Computed values

formula & symmetry & case & method & remark & result & expt. \\
\hline
SnB2O3H2 & P31m & - & r2SCAN+rVV10 & - & lowest Γ-point phonon frequency excluding acoustic modes (imaginary reported as negative) 144.5 cm-1 & - \\
BiIn2Ni4Ti4Sb & I-4 & - & r2SCAN+SOC & - & volume per atom 17.4 Å³/atom & - \\
MgPb2Se2Te & Immm & - & DFT-r2SCAN & - & formation energy per atom -0.79 eV/atom & - \\
Cd6Te5Se & Cm & ε_biax = +0.75% in the (010) plane & bond-order (force field) & - & strain energy 0.747 meV atom⁻¹; direction-averaged in-plane stress σip (positive for tension) 0.490 GPa & - \\
Si5CGe4 & R3m & ε_[0001] = -1%, uniaxial & DFT-HSE06 & - & D(E) averaged from about 0.2 eV below to about 0.2 eV above EF 0.034 states/eV per atom; strain energy 1.263 meV atom⁻¹; stress along the uniaxial loading direction (positive for tension) -2.129 GPa & - \\
SnGaAl3Sb2Te & Cm & - & LMBJ & - & reciprocal of the direction-averaged inverse hole effective mass 0.237 m_e & - \\
MoWV2 & Fm-3m & - & DFT-PBEsol & - & lowest Γ-point phonon frequency excluding acoustic modes (imaginary reported as negative) 193.4 cm-1 & - \\
AsNS2F6 & C2/m & - & optB88-vdW & - & lowest Γ-point phonon frequency excluding acoustic modes (imaginary reported as negative) 72.34 cm-1 & - \\
Ga2AlAsSe3 & Cm & - & MS2 & - & volume per atom 24.7 Å³/atom & - \\
KTlCu4Nb2S8 & Pm & -1% biaxial strain in the (100) plane & DFT-r2SCAN & - & average high-frequency dielectric constant 5.801; static refractive index n(0) averaged over directions 2.408 & - \\
Al2AgRu2Ti & Cmmm & - & DFT-PBEsol & - & electron-phonon coupling parameter 0.328; electron MFP at 300 K 7.051 nm & - \\
W & Pm-3n & [110] axis strained by +1%, remaining dimensions unchanged & MACE-MPA-0 (machine-learned potential) & - & strain energy 1.898 meV atom⁻¹; stress along the uniaxial loading direction (positive for tension) 3.704 GPa & - \\
KLiO & F-43m & - & HISS & - & calculated smallest valence-to-conduction band gap at the same k-point 4.903 eV & - \\
Zn3STe2 & P6_3mc & - & Stillinger-Weber (force field) & - & bulk elastic modulus 83 GPa & - \\
Mg2Sr2SeS3 & Pmm2 & - & DFT-HSE06 & - & calculated E_gap 3.06 eV & - \\
PtCoH6 & R-3 & - & DFT-HSE06 & - & lowest Γ-point phonon frequency excluding acoustic modes (imaginary reported as negative) 186.4 cm-1 & - \\
ZnCd4S4Te & Imm2 & - & DFT-r2SCAN & - & unit-cell parameter a 4.183 Å; unit-cell parameter b 4.184 Å; lattice parameter c 29.53 Å; density ρ 4.953 g cm⁻³; mean nearest-neighbour (NN) spacing 2.527 Å & - \\
ZnCu3 & P-6m2 & - & optB88-vdW & - & volume per atom 12.2 Å³/atom & - \\
Pt2CaSrGe2Si4 & Amm2 & - & TPSS & - & volume per atom 18.9 Å³/atom & - \\
half-Heusler ZnLiAs & - & ε_[110] = -1%, uniaxial & SevenNet-l3i5 (machine-learned potential) & - & volume per atom 17.7 Å³/atom & - \\
Sc3N2 & P-3m1 & ε_biax = +1% in the (0001) plane & DFT-HSE06 & - & D(E) averaged from about 0.2 eV below to about 0.2 eV above EF 0.263 states/eV per atom; strain energy 3.307 meV atom⁻¹; direction-averaged in-plane stress σip (positive for tension) 3.680 GPa & - \\
InCuTe2 & R3m & - & DFT-PBEsol & - & density ρ 6.104 g cm⁻³; mean nearest-neighbour (NN) spacing 2.619 Å; unit-cell parameter a 4.354 Å; lattice parameter c 21.55 Å; avg. NN distance at the Te site (4 neighbors) 2.701 Å & InCuTe2 (chalcopyrite, I-42d): density 6.1 g/cm³ \\
WMoTa2C3 & R3m & - & DFT-HSE06 & - & calculated E_gap 0.00 eV & - \\
WPtCu & P4/nmm & - & PET-OMat-S (machine-learned potential) & - & volume per atom 14.5 Å³/atom & - \\
NiPd2Ta & P4/mmm & ε_biax = -3.6% in the (001) plane & EAM (force field) & doubtful: it relaxed to a cell whose proportions differ from the given one's by over 8% & strain energy 43.15 meV atom⁻¹; direction-averaged in-plane stress σip (positive for tension) -14.13 GPa & - \\
Mg3Hf3Ni5Pd & Cmm2 & - & DFT-r2SCAN & - & D(E) averaged from about 0.4 eV below to about 0.4 eV above EF 0.583 states/eV per atom; max. Γ phonon freq. (computed cell) 283.4 cm-1; mixing energy relative to MgHfPd2 and MgHfNi2 in the P4/mmm structure 3.231 meV atom⁻¹ & - \\
SnMg4Ca4Ge3 & I4mm & - & MACE-MPA-0 (machine-learned potential) & - & volume per atom 24.7 Å³/atom & - \\
AlIrRuMg & F-43m & - & DFT-PBEsol & - & formation energy per atom -0.40 eV/atom & - \\
RhCaO6I & P312 & - & DFT-r2SCAN & - & lowest Γ-point phonon frequency excluding acoustic modes (imaginary reported as negative) 182.0 cm-1; average high-frequency dielectric constant 4.603; static refractive index n(0) averaged over directions 2.146; optical birefringence (extraordinary minus ordinary) -0.524 & - \\
BiIrTe & P2_13 & - & DFT-PBEsol & - & volume per atom 23.1 Å³/atom & - \\
Lu3C2 & P-3m1 & - & DFT-HSE06 & doubtful: it includes the strain energy of another functional's geometry & formation energy per atom -0.44 eV/atom & - \\
CdLi2I4 & P-42m & ε_biax = +2.4% in the (001) plane & DFT (LDA) & without LO-TO splitting & highest phonon wavenumber at q = 0 (without LO–TO splitting) 331 cm-1 & - \\